A Cl–Ge defect pair (Cl_O–Ge_Al) in sapphire (Al2O3) (charge -1, spin 1/2, about C1 symmetry, nucleus: O with 3 Al at 1.78 to 1.88 Å, 2.84 Å from the atom with the most spin) was studied in DD-PBE0 on HSE06 geometries, where its isotropic hyperfine parameter a for ¹⁷O equals -23.2 MHz, its A_dip(¹⁷O) (A∥ = A_iso + 2A_dip) equals -3.91 MHz, its oxygen-17 quadrupole coupling constant (QCC) equals 3.52 MHz and its Voronoi spin population of the atom equals 0.040 electrons.
Mn on the Hf site in zircon-type HfSiO4 (charge +1, spin 2, about Cs symmetry, nucleus: O with 1 Si at 1.66 Å and 1 Hf at 2.16 Å, 2.92 Å from the atom with the most spin) was studied in DD-PBE0 on HSE06 geometries (remark: the ground state is unsure), where its isotropic hyperfine parameter a for ¹⁷O equals -12.8 MHz, its A_dip(¹⁷O) (A∥ = A_iso + 2A_dip) equals -29.5 MHz, its oxygen-17 quadrupole coupling constant (QCC) equals -13.0 MHz and its Voronoi spin population of the atom equals 0.753 electrons.
Within PBEsol on HSE06 geometries, a Ga–W defect pair (Ga_Hf–W_Hf) in HfZrO4 (Pc, No. 7) (polar orthorhombic phase, Hf and Zr in alternate (001) planes, charge -2, spin 3/2, about C1 symmetry, nucleus: O with 2 Zr at 2.11 to 2.23 Å, 1 W at 2.19 Å and 1 Hf at 2.26 Å, 2.19 Å from the atom with the most spin) is found to have an isotropic hyperfine parameter a for ¹⁷O of -2.82 MHz, an A_dip(¹⁷O) (A∥ = A_iso + 2A_dip) of 1.61 MHz, an oxygen-17 quadrupole coupling constant (QCC) of -1.87 MHz and a Voronoi spin population of the atom of 0.087 electrons.
Within DD-PBE0 on HSE06 geometries, an Al–Y defect pair (Al_La–Y_La) in A-La2O3 (charge +1, spin 1/2, about C1 symmetry, nucleus: O with 1 Y at 2.30 Å, 3 La at 2.41 to 2.50 Å and 1 O at 2.47 Å, 2.47 Å from the atom with the most spin) (remark: a lower, rearranged state exists) is found to have an isotropic hyperfine parameter a for ¹⁷O of -34.5 MHz, an A_dip(¹⁷O) (A∥ = A_iso + 2A_dip) of -34.5 MHz, an oxygen-17 quadrupole coupling constant (QCC) of -3.65 MHz and a Voronoi spin population of the atom of 0.210 electrons.
Within HSE06, a Si–Si defect pair (Si_Hf–Si_Hf) in HfO2 (Pca21, No. 29) (charge -1, spin 1/2, about C1 symmetry, nucleus: O with 3 Hf at 2.07 to 2.12 Å, 2.85 Å from the atom with the most spin) (remark: this charge is never the stable one; the electron may be partly the host's own) is found to have an isotropic hyperfine parameter a for ¹⁷O of -46.4 MHz, an A_dip(¹⁷O) (A∥ = A_iso + 2A_dip) of -6.97 MHz, an oxygen-17 quadrupole coupling constant (QCC) of 1.73 MHz, an asymmetry parameter of the electric-field-gradient (EFG) tensor of 0.46, a Voronoi spin population of the atom of 0.070 electrons and a PAW-sphere s spin population of the atom of 0.005 electrons.
Pd on the Ti site in rutile (TiO2) (charge -2, spin 1, about D2h symmetry, nucleus: O with 2 Ti at 1.86 Å and 1 Pd at 2.10 Å, 2.1 Å from the atom with the most spin, mean of 2 alike) was studied in r2SCAN on HSE06 geometries (remark: in a test radical the isotropic part was over 25% off the all-electron value), where its isotropic hyperfine parameter a for ¹⁷O equals -36.0 MHz and its A_dip(¹⁷O) (A∥ = A_iso + 2A_dip) equals -3.47 MHz.
N on O's site next to interstitial H in MgO (Fm-3m) (charge +1, spin 1/2, about Cs symmetry, nucleus: O with 6 Mg at 2.07 to 2.16 Å, 2.93 Å from the atom with the most spin, mean of 2 alike) was studied in HSE06, where its isotropic hyperfine parameter a for ¹⁷O equals -8.66 MHz, its A_dip(¹⁷O) (A∥ = A_iso + 2A_dip) equals -10.8 MHz, its oxygen-17 quadrupole coupling constant (QCC) equals -1.20 MHz, its asymmetry parameter of the electric-field-gradient (EFG) tensor equals 0.54, its Voronoi spin population of the atom equals 0.062 electrons and its PAW-sphere s spin population of the atom equals 0.002 electrons.
Within r2SCAN on HSE06 geometries, a N–vacancy defect pair (N_O–V_In) in c-In2O3 (charge 0, spin 1, on the In site with 6 O at a mean 2.19 Å, about C1 symmetry, nucleus: O with 4 In at 2.17 to 2.22 Å, 2.91 Å from the atom with the most spin) (remark: in a test radical the isotropic part was over 25% off the all-electron value) is found to have an isotropic hyperfine parameter a for ¹⁷O of -8.27 MHz and an A_dip(¹⁷O) (A∥ = A_iso + 2A_dip) of -1.65 MHz.
A Hf–Ta defect pair (Hf_Zr–Ta_Zr) in monoclinic ZrO2 (charge 0, spin 1/2, about C1 symmetry, nucleus: O with 1 Ta at 2.04 Å and 2 Zr at 2.05 to 2.18 Å, 2.04 Å from the atom with the most spin) was studied in r2SCAN on HSE06 geometries (remark: in a test radical the isotropic part was over 25% off the all-electron value), where its isotropic hyperfine parameter a for ¹⁷O equals 0.66 MHz and its A_dip(¹⁷O) (A∥ = A_iso + 2A_dip) equals -2.03 MHz.
Within HSE06, a Na–S defect pair (Na_Zn–S_O) in wurtzite ZnO (P63mc, No. 186) (charge 0, spin 1/2, about C3v symmetry, nucleus: O with 3 Zn at 1.91 to 1.94 Å and 1 Na at 2.13 Å, 3.44 Å from the atom with the most spin, mean of 3 alike) (remark: this charge is never the stable one) is found to have an isotropic hyperfine parameter a for ¹⁷O of -5.15 MHz, an A_dip(¹⁷O) (A∥ = A_iso + 2A_dip) of -6.40 MHz, an oxygen-17 quadrupole coupling constant (QCC) of 3.72 MHz, an asymmetry parameter of the electric-field-gradient (EFG) tensor of 0.03, a Voronoi spin population of the atom of 0.037 electrons and a PAW-sphere s spin population of the atom of 0.001 electrons.
Within PBEsol on HSE06 geometries, an Al–Hf defect pair (Al_Ge–Hf_Ge) in hexagonal GeO2 (charge 0, spin 1/2, about C1 symmetry, nucleus: O with 1 Al at 1.81 Å and 1 Hf at 2.03 Å, with the most spin) (remark: HSE06, which gave the structure, may spread the hole too far) is found to have an isotropic hyperfine parameter a for ¹⁷O of -20.2 MHz, an A_dip(¹⁷O) (A∥ = A_iso + 2A_dip) of -76.7 MHz, an oxygen-17 quadrupole coupling constant (QCC) of -8.58 MHz and a Voronoi spin population of the atom of 0.526 electrons.
Within DD-PBE0 on HSE06 geometries, a Ge–Sn defect pair (Ge_Si–Sn_Si) in α-quartz SiO2 (charge -1, spin 1/2, about C1 symmetry, nucleus: O with 1 Si at 1.61 Å and 1 Ge at 1.75 Å, 3.33 Å from the atom with the most spin) (remark: a lower, rearranged state exists) is found to have an isotropic hyperfine parameter a for ¹⁷O of -33.9 MHz, an A_dip(¹⁷O) (A∥ = A_iso + 2A_dip) of -1.95 MHz, an oxygen-17 quadrupole coupling constant (QCC) of -6.49 MHz and a Voronoi spin population of the atom of 0.036 electrons.
Within HSE06, Au on Ti's site in tetragonal SrTiO3 (I4/mcm) (charge 0, spin 1/2, about C1 symmetry, nucleus: O with 1 Ti at 1.97 Å, 1 Au at 1.99 Å and 3 Sr at 2.59 to 2.91 Å, 1.99 Å from the atom with the most spin) (remark: this charge is never the stable one; some of the distortion may be the host's own) is found to have an isotropic hyperfine parameter a for ¹⁷O of -12.6 MHz, an A_dip(¹⁷O) (A∥ = A_iso + 2A_dip) of -4.32 MHz, an oxygen-17 quadrupole coupling constant (QCC) of -8.45 MHz, an asymmetry parameter of the electric-field-gradient (EFG) tensor of 0.01, a Voronoi spin population of the atom of 0.022 electrons and a PAW-sphere s spin population of the atom of 0.002 electrons.
A Ca–In defect pair (Ca_Ga–In_Ga) in monoclinic Ga2O3 (charge 0, spin 1/2, on the Ga site with 6 O at a mean 2.00 Å and the Ga site with 6 O at a mean 2.00 Å, about C1 symmetry, nucleus: O with 3 Ga at 1.86 to 1.95 Å, 2.76 Å from the atom with the most spin) was studied in r2SCAN on HSE06 geometries (remark: in a test radical the isotropic part was over 25% off the all-electron value), where its isotropic hyperfine parameter a for ¹⁷O equals -9.70 MHz and its A_dip(¹⁷O) (A∥ = A_iso + 2A_dip) equals -10.1 MHz.
A F–H defect pair (F_O–H_i) in zircon-type ZrSiO4 (charge +1, spin 1/2, about C1 symmetry, nucleus: O with 1 Si at 1.61 Å and 2 Zr at 2.12 to 2.20 Å, 2.12 Å from the atom with the most spin) was studied in HSE06 (remark: this charge is never the stable one), where its isotropic hyperfine parameter a for ¹⁷O equals 6.53 MHz, its A_dip(¹⁷O) (A∥ = A_iso + 2A_dip) equals -3.07 MHz, its oxygen-17 quadrupole coupling constant (QCC) equals 2.91 MHz, its asymmetry parameter of the electric-field-gradient (EFG) tensor equals 0.88, its Voronoi spin population of the atom equals 0.049 electrons and its PAW-sphere s spin population of the atom equals -0.001 electrons.
Within DD-PBE0 on HSE06 geometries, Mn on the Si site in sinoite (Si2N2O) (charge -2, spin 5/2, about C1 symmetry, nucleus: O with 1 Si at 1.56 Å and 1 Mn at 1.92 Å, 1.92 Å from the atom with the most spin) is found to have an isotropic hyperfine parameter a for ¹⁷O of -5.62 MHz, an A_dip(¹⁷O) (A∥ = A_iso + 2A_dip) of -0.65 MHz, an oxygen-17 quadrupole coupling constant (QCC) of -2.22 MHz and a Voronoi spin population of the atom of 0.090 electrons.